First-principles data

| Formula | Method | Result |
|---|---|---|
| a (11-22) grain boundary in Ru | LDA (CP2K, unrelaxed, basis: double-ζ polarised, transmission mesh ang: 130) | resistance-area product 0.403 fΩ m² |
| a (20-23) grain boundary in Ru with O in hole 1 | r²SCAN (our DFT code, on a learned potential's structure, mesh ang: 28, transmission mesh ang: 130) | resistance-area product 0.715 fΩ m² |
| O2 on Pt(111), bare | r²SCAN (VASP) | ΔE‡(O₂ dissociation) 0.00 eV; dissociative ΔE_ads of O₂ -2.33 eV; Φ before O₂ adsorption 5.79 eV |
| wide model 3 of the a-Ti₀.₅₀(Si,Ge)0.50/Si₀.₅Ge₀.₅ interface with Se_Ge in plane 4 (site 7, first shell of 1 Ge and 3 Si) | HSE06 + SOC | segregation energy relative to the bulk -1.58 eV; change in n-type Schottky barrier height -0.425 eV |
| a Σ13(134) grain boundary in Mo | r²SCAN (our DFT code, on a learned potential's structure) | resistance-area product 0.782 fΩ m² |
| In-doped a-Ti₀.₅₀Si₀.₅₀/Si contact sample 7 (dopant on Si site 2, layer 2, coordination: 1 Ti + 4 Si) | HSE06 + SOC | segregation energy relative to the bulk -1.41 eV; change in n-type Schottky barrier height 0.064 eV |
| C-doped a-Ti₀.₃₃Si₀.₆₇ contact on Si (sample 4, dopant on Si site 1 in the film, next to 4 Si) | HSE06 + SOC | segregation energy relative to the bulk 0.55 eV; change in n-type Schottky barrier height -0.012 eV |
| Ga for Si in plane 3 (site 1, with 2 Ge and 2 Si as neighbours) at a contact of amorphous Ni0.50(Si,Ge)0.50 on Si0.5Ge0.5, sample 1 | HSE06 + SOC | segregation energy relative to the bulk -0.4 eV; change in n-type Schottky barrier height 0.425 eV |
| boron dopant occupying germanium site 2 in atomic plane 1, surrounded by 2 Ti, 2 Ge and 2 Si atoms, in sample 4 of the interface between Si₀.₅Ge₀.₅ and amorphous Ti₀.₅₀(Si,Ge)0.50 | r²SCAN | excess volume introduced by the dopant -11.1 Å^3; residual energy E_res after removing the dopant 0.00027 eV; absolute residual volume change after dopant removal 0.11 Å^3 |
| oxygen adsorbed on a single atomic layer of copper on iridium (111) | the mean of r²SCAN and BEEF-vdW | adsorption energy of oxygen at a coverage of 1/4 ML -1.93 eV; adsorption energy E_ads of the O added between 1/4 and 1/2 ML -0.84 eV; differential O adsorption energy from 1/2 to 1 ML 0.47 eV; Δφ(θ = 1/4 ML) 0.85 eV; vertical vibrational frequency of oxygen at a coverage of 1/4 monolayer 430 cm^-1; energy cost of switching the first and second atomic layers with O on the surface 0.17 eV atom⁻¹ |
| Si migration along the Si⁰–Si²⁺–O path at the Si(001)/SiO₂ interface (model A, entry 9, Si–Si = 2.36 Å, ∠Si–O–Si = 138°) | HSE06 | defect formation energy relative to the atom in c-Si 4.61 eV; energy difference for the hop (final minus initial) -1.79 eV; Em 0 eV |
| O₂ on Os(0001) precovered with 1/4 ML O | BEEF-vdW (VASP) | ΔE‡(O₂ dissociation) 0.00 eV; dissociative ΔE_ads of O₂ -3.56 eV; Φ before O₂ adsorption 5.48 eV |
| compound (H₃C)₃Si–OCF₃ | CCSD(T) at the basis limit | ΔE for the reaction with a CF radical -2.286 eV |
| P-for-Si substitution at plane 3, site 1 (4-fold coordinated by Si) in a-Ti₀.₃₃Si₀.₆₇-on-Si contact sample 3 | r²SCAN | excess volume introduced by the dopant -2.24 Å^3; residual energy E_res after removing the dopant 0.00054 eV; absolute residual volume change after dopant removal 0.25 Å^3 |
| S in a void of the film (site 3, with 1 Ti and 4 Si as neighbours) at a contact of amorphous Ti0.50Si0.50 on Si, sample 6 | r²SCAN | excess volume introduced by the dopant 12.6 Å^3; residual energy E_res after removing the dopant 0.00046 eV; absolute residual volume change after dopant removal 0.0099 Å^3 |
| As-doped a-Ti₀.₅₀(Si,Ge)0.50/Si₀.₅Ge₀.₅ interface (sample 15, dopant on Si site 2 of the film, next to 1 Ti, 2 Ge and 2 Si) | r²SCAN (our DFT code, unrelaxed) | segregation energy relative to the bulk -0.61 eV; change in n-type Schottky barrier height -0.280 eV |
| O adsorbed on monolayer Rh on Ru(0001) after exposure to 3 L of O₂ at 400 K | the mean of r²SCAN and BEEF-vdW | differential O adsorption energy at the final coverage -1.83 eV; adsorption energy averaged over all adsorbed O atoms -1.85 eV |
| Sb-for-Si substitution at plane 3, site 3 (4-fold coordinated by Si) in a-Ni₀.₅₀Si₀.₅₀-on-Si contact sample 4 | a tunnelling model on HSE06 + SOC | log base 10 of the area-specific contact resistance in Ω cm² -9.30 |
| Al-doped a-Ti₀.₃₃Si₀.₆₇/Si contact sample 4 (dopant on Si site 3, layer 1, coordination: 1 Ti + 3 Si) | r²SCAN | excess volume introduced by the dopant 4.57 Å^3; residual energy E_res after removing the dopant 0.00012 eV; absolute residual volume change after dopant removal 0.025 Å^3 |
| atom of boron inserted among 1 Ti and 3 Si neighbours in a void of the amorphous Ti₀.₅₀Si₀.₅₀ contact film on Si (sample no. 1, site no. 3) | r²SCAN | excess volume introduced by the dopant 1.66 Å^3; residual energy E_res after removing the dopant 0.00045 eV; absolute residual volume change after dopant removal 0.035 Å^3 |
| As-doped a-Ti₀.₅₀Si₀.₅₀/Si contact (sample 4, dopant on Si site 1 in the film, coordination 1 Ti + 3 Si) | r²SCAN | excess volume introduced by the dopant 2.05 Å^3; residual energy E_res after removing the dopant -3e-05 eV; absolute residual volume change after dopant removal 0.060 Å^3 |
| Ga-doped a-Ti₀.₆₂(Si,Ge)0.38/Si₀.₅Ge₀.₅ interface (sample 4, dopant on Si site 4 of the film, next to 6 Ti, 2 Ge and 2 Si) | r²SCAN | excess volume introduced by the dopant 1.66 Å^3; residual energy E_res after removing the dopant 2e-05 eV; absolute residual volume change after dopant removal 0.032 Å^3 |
| O-covered Hf(0001) under a strain of +1% | the mean of r²SCAN and BEEF-vdW | adsorption energy of oxygen at a coverage of 1/4 ML -6.26 eV; adsorption energy E_ads of the O added between 1/4 and 1/2 ML -6.09 eV; differential O adsorption energy from 1/2 to 1 ML -5.36 eV; Δφ(θ = 1/4 ML) -0.29 eV; vertical vibrational frequency of oxygen at a coverage of 1/4 monolayer 439 cm^-1; energy cost of switching the first and second atomic layers with O on the surface 0.00 eV atom⁻¹ |
| S-doped Cu Σ11(332) grain boundary (substitution at the loose site) | r²SCAN | segregation energy normalized by the number of defects -0.47 eV; GB energy 0.54 J/m2; excess volume ΔV/A 0.760 Å; resistance-area product 0.492 fΩ m² |